Simulation summary

DFT-LDA run on orthorhombic BaIrAl2In2 (space group Pmc21) (remark: doubtful: it includes the strain energy of another functional's geometry) finished: mixing energy relative to BaIrIn4 and BaIrAl4 in the Pmma structure = 62.34 meV atom⁻¹